Calculated properties

compound, space group, case, theory, result
Mn4STe3, "R3m, #160", cell parameters taken from Zn4STe3, DFT (r2SCAN), mean distance to the closest neighbouring atom 2.538 angstrom; average Mn-site bond length (4 nearest neighbors) 2.585 angstrom
Cu4AgNb, "F-43m, #216", cell parameters taken from NbRuCu4, DFT (r2SCAN), mean distance to the closest neighbouring atom 2.510 angstrom; average Ag-site bond length (16 nearest neighbors) 2.814 angstrom